r2SCAN+rVV10 run on N monomer on bare InAs(110) finished: shortest distance to an As atom at the transition state of the lowest-barrier hop = 1.87 Å, saddle-point height over the outermost atom of the clean surface, lowest-energy hopping path = -0.84 Å, q_Bader at the saddle point of the easiest hop = -1.19 e, abs(m_s) of the adatom from Hirshfeld partitioning, saddle point of the lowest-barrier hop = 0.13 μ_B